First-principles data

PBE gives Cs2AgBiCl6 double perovskite (Fm-3m) (-3.6% equibiaxial strain in (111)) an electron effective mass of 0.38 m0.